Calculated properties

1. Pt9Cu2Ag intermetallic (P4/mmm, #123): r2SCAN volume 14.8 Å³/atom
2. MnNiRh3 intermetallic (Pnma, #62): r2SCAN volume 13.1 Å³/atom
3. L10 VIr (P4/mmm): r2SCAN largest spin moment within a sphere 0.67 μB
4. lead scandium indium bromide PbScInBr6 (P312, #149): r2SCAN+rVV10 electron density of states mass 11 m_e, effective density of conduction states at 300 K 9.6e+20 per cm³, distance to the next conduction band 0.00 eV, hole mass 1.8 m_e, hole density of states mass 3.1 m_e, effective density of valence states at 300 K 1.3e+20 per cm³
5. yttrium sulfide Y3S4 (C2/m, #12): r2SCAN resistivity times mean free path along worst axis 41.9 ×10⁻¹⁶ Ω m²
6. YRu4Sn6 intermetallic (I-42m, #121): r2SCAN colour CIELAB (L*) 73, colour CIELAB (a*) -2, colour CIELAB (b*) -4, colour CIELAB (C*) 4
7. KEuSiS4 (P21, #4): r2SCAN bulk modulus 23 GPa
8. TaNb4S8 (P63/mmc): r2SCAN volume 18.6 Å³/atom